DFT results

With r²SCAN, we obtain for Ta3NbN4O4 [Cm] (biaxial ε_∥ = +1%, (001) plane) a m_e* of 1.26 m_e.

With GGA-PBEsol, we obtain for cubic perovskite potassium bismuthate [Pm-3m] a density of states within about 0.2 eV of the Fermi energy of 0.387 states/eV per atom.

With MACE-MPA-0+D3(BJ) (machine-learned potential), we obtain for SrSc2HfO6 [Imm2] (+1.5% biaxial strain in the (001) plane) an average volume per atom of 13.0 A^3/atom.

Calculations on spinel magnesium indium oxide with PBE+D3 yield a computed band-gap energy of 1.94 eV.